Simulation summary

Within r2SCAN+SOC + Boltzmann transport with a constant mean free path, Rb3Cu8S6 in C2/m (r2SCAN structure, axes b < c < a) (remark: the same calculation in r2SCAN missed its lab check; so anisotropic that a polycrystal's value can lie far from the mean) is found to have an ordinary RH at 295 K (low-field limit, directional average, negative if electron-like) of -1.36 ×10⁻¹⁰ m³/C. Within CCSD(T)//ωB97X-D3(BJ), the gas-phase ion-pair formation e⁻ + Mo(MeCp) → Mo⁺ + MeCp⁻ + e⁻ (remark: not checked against measurements) is found to have a thermochemical onset at 0 K of 7.70 eV. Within harmonic transition-state theory on optB88-vdW//rev-vdW-DF2, the dissociation of Rh(acac)(CO)2* into Rh(CO)2* and acac* on the Rh(211) surface (acac: acetylacetonate) (remark: the same calculation in rev-vdW-DF2 missed its lab check on barriers) is found to have a lg(k_fwd/s⁻¹) at 200 °C of 8.8, a lg(k_fwd/s⁻¹) at 300 °C of 9.4, a lg(k_fwd/s⁻¹) at 400 °C of 9.9, a log10(k_rev/s⁻¹) at 300 °C, per site at unit coverages of 7.7 and a log10 of the reaction probability per incident gas molecule at 300 °C of 0.0. interstitial H in amorphous In-Ga-Zn-O with an In:Ga:Zn atomic ratio of 1:1:4 (charge -1, with H bonded to In at 1.77 Å, and 2.45 Å from the nearest O) was studied in r2SCAN (remark: a learned potential made the glass; this method's wavenumbers just missed their lab check), where its ω_max of H (harmonic) equals 1594 1/cm and its net charge on H by Bader partitioning equals -0.41 e. the reaction WOF4* + Si* → WOF3* + SiF* on W(110) was studied in optB88-vdW//rev-vdW-DF2 (remark: this method puts whole depositions too far uphill), where its energy of reaction with all species adsorbed separately equals -1.06 eV. Within HSE06 ΔSCF on r2SCAN+rVV10 geometries, a Zr atom (in ClZr; bonded to Cl, and to 3 O of the surface) of the adsorbed product of the step O-H* + (O)2ZrCl2* → (O)3ZrCl* + HCl (earlier: ZrCl4 binds at O-H and loses Cl as HCl, then the grafted group loses Cl as HCl to another O-H) on OH-terminated amorphous SiO2 (4.1 OH nm⁻²) (coverage 0.69 per nm²) (remark: not checked against measurements; one small patch, and a learned potential made the glass; the surface is metastable, as it has a lower form; the product may have lower forms; less sure for a transition metal in a compound) is found to have a Zr 3d5/2 XPS peak shift in binding energy, referenced to Zr with 4 bonded Cl neighbours in ZrCl4 vapour of -0.78 eV. Within r2SCAN+rVV10, Bi2/Mo(110) (lowest flat-lying form) is found to have a minimum Bi–Bi distance within the cluster of 3.42 angstrom, a shortest bond length to surface Mo of 2.78 angstrom, a net Bader charge of the cluster of -0.43 e, a net spin magnetization of the cluster by Hirshfeld partitioning of 0.0 μB and a binding energy of the cluster to the surface, relative to the free cluster in the same frozen geometry (positive if bound) of 7.47 eV. Within ωB97X-D3(BJ), the first-order saddle point on the gas-phase reaction path from WCl5 + Si(OH)(OSiH3)3 to W(OSi(OSiH3)3)Cl4 + HCl (doublet path; second reactant: a molecular model of a lone silanol; surface modeled: silica) is found to have a bond-breaking W···Cl distance of 2.60 angstrom, an order of the breaking tungsten-chlorine bond from Mayer analysis of 0.52, a bond-breaking H···O distance of 1.29 angstrom, an order of the breaking hydrogen-oxygen bond from Mayer analysis of 0.30, a bond-forming W···O distance of 1.97 angstrom and a MBO of the forming W–O bond of 0.76. monoclinic Nb6C5 (r2SCAN structure, axes c < a < b) was studied in r2SCAN, where its mean Fermi velocity vF equals 4.67 ×10⁵ m/s. the reaction 3 Ir(Me-amd)(CO)2(g) + 10 SiH3Cl(g) → Ir3Si5(s) + 3 CH3CHNCH3(g) + 5 SiCl2(g) + 3 HCN(g) + 6 CO(g) + 33/2 H2(g) (Me-amd: N,N'-dimethylacetamidinate) was studied in RPBE//rev-vdW-DF2 (remark: this method missed its lab check, putting depositions too far uphill), where its reaction energy (electronic) equals 9.84 eV, its ΔG_rxn (200 °C, each gas at 1 bar) equals -4.32 eV, its ΔG_rxn (300 °C, each gas at 1 bar) equals -6.89 eV and its ΔG_rxn (400 °C, each gas at 1 bar) equals -9.47 eV. Within DD-r2SCAN, O on P's site next to Zn on Ga's site in zinc-blende GaP in F-43m (net spin 1 μB at charge -1 and 0 μB at charge -2) (remark: one charge is never the lowest (negative U); the pair isn't bound at some charges; one vibration describes it poorly; from an extrapolated curve; such barriers missed their lab check, and real ones can be far lower) is found to have a classical thermal barrier for hole capture from the 1D configuration-coordinate model, starting charge state -2 of 0.55 eV. Hg on Mg's site in MgO in Fm-3m (in its lowest form at each charge) was studied in HSE06 (remark: the supercell may bias an open shell's anisotropy; not checked against measurements), where its one third of the trace of the isotropic elastic dipole tensor, Tr(P)/3, in the +2 charge state with the Fermi energy at the valence-band edge (positive if the defect expands the lattice) equals 11.8 eV. Within ωB97X-D3(BJ), gaseous HCHO (name: formaldehyde) is found to have a carbon–oxygen distance of 1.199 angstrom, a r(C-H) (center to ligand) of 1.108 angstrom, a ∠H–C–H of 116 ° and a H–C–O angle of 122 °. the gas-phase dissociation Ti(SiCl3)Cl3⁺ (rearranged) → TiCl3⁺ + SiCl3 was studied in ωB97M-V//ωB97X-D3(BJ) (remark: not checked against measurements), where its 0 K dissociation energy equals 3.43 eV. A Ga atom (bonded to 4 O at 1.83 Å) in low-density amorphous InGaZnO4 (5.53 g/cm³) (defect-free, quenched sample 8) was studied in r2SCAN (remark: such values missed their lab check; a learned potential made the glass), where its C_Q(⁷¹Ga) equals -12.1 MHz and its η (EFG) equals 0.76. Within optB88-vdW//rev-vdW-DF2, MnP-type tungsten phosphide (remark: not checked against measurements) is found to have a harmonic Gibbs free energy of formation at 200 °C from solid W and black phosphorus of -0.330 eV per atom, a harmonic Gibbs free energy of formation at 300 °C from solid W and black phosphorus of -0.327 eV per atom and a harmonic Gibbs free energy of formation at 400 °C from solid W and black phosphorus of -0.324 eV per atom. hafnia in P2_1/c, monoclinic (baddeleyite structure, axes a < b < c, β = 100°, in uniaxial strain normal to (100), lateral lattice held) was studied in r2SCAN, where its P-wave modulus M at small strain equals 365 GPa. Within rev-vdW-DF2, the reaction cyclo[CH2CHCHCHCHCH]* → C6H6* + H* on Al-terminated Al3Ti(110) (remark: not checked against measurements) is found to have an energy of reaction with all species adsorbed separately of -0.34 eV. a free-standing (100) film of 4 cation layers cut from antipolar orthorhombic (Pbca) ZrO2 (indexed on a 10.1 × 5.3 × 5.1 Å cell, bare) was studied in LDA on r2SCAN+rVV10 geometries (remark: not checked against measurements), where its E_surf (mean of both faces) equals 1.94 J m⁻², its energy with respect to the bulk monoclinic (P21/c) phase equals 837.3 meV per cation, its bulk energy difference ΔE, parent phase minus monoclinic (P21/c) phase equals 26.4 meV per cation and its absolute vacuum-level difference between the two surfaces equals 0.00 eV. polar orthorhombic (Pca21) HfO2 with Mg on 3.12% of the cation sites and compensating vacancies on 1.56% of the O sites ((001) film at -3% biaxial strain, one quasi-random Hf31MgO63 cell, uniform polarization reversal with the polar and spacer layers swapping roles) was studied in PBEsol (remark: not checked against measurements), where its barrier height for polarization switching equals 80.9 meV per formula unit, its energy of the switched state relative to the initial state, with the dopant sites unchanged equals 28.2 meV per formula unit and its ferroelectric polarization Ps along c, half of the total reversal 2P_s equals 59.9 μC cm⁻². the aqueous species Ga(C6H5O)(H2O)5²⁺ (octahedral, singlet, ligand bound by 1 phenolic O; ligand, in any protonation state: phenolate) was studied in B3LYP-D4/C-PCM with no outer waters, where its bond length from Ga to the ligand's phenolic O equals 1.863 Å, its d_min(Ga–OH2) equals 2.023 angstrom and its Ga–H2O bond length (max) equals 2.045 angstrom. Within r2SCAN+rVV10, acetic acid adsorbed on 4H-SiC(0001), with one OH on each top Si atom (coverage 1.02 per nm², intact) (remark: an idealized termination) is found to have a net atoms-in-molecules (Bader) charge on the adsorbate of -0.01 e and a ΔE_vac on adsorption of -0.26 eV. Within r2SCAN, a complex of a substitutional Cl impurity at the O site and an interstitial H atom in α-aluminum oxide in R-3c, rhombohedral (charge 0, C1 symmetry, atom: the defect's H, with 2 Al as neighbours) is found to have a single-atom spring constant k_max along the stiffest direction with all other atoms clamped of 23.5 eV/Å², a second-largest eigenvalue of the single-atom Hessian (all other atoms frozen) of 6.21 eV/Å², a minimum principal value of the onsite force-constant tensor Φii (all other atoms clamped) of 6.10 eV/Å² and a harmonic zero-point energy difference (H minus D) of 91 meV. The reaction Ru(C6H6)(chd) → Ru(chd)* + C6H6* (Ru(C6H6)(chd) = (benzene)(1,3-cyclohexadiene)ruthenium) at a full inhibitor layer of acetylacetone (enol) (bound by Hacac → C5H7O2* + ½ H2; 2.5 per nm²) on Ru(0001) (clean surface) (1.57 nm² cell, gas at 10 Pa) was studied in transition-state theory on rev-vdW-DF2//r2SCAN+rVV10 (remark: not checked against measurements; an upper limit; from a constrained structure, not a true saddle; the inhibitors move aside, over an unknown barrier; the true top may be higher; with estimated vibrations), where its log10 of the rate constant from the adsorbed state in s⁻¹ at 250 °C equals -11.3.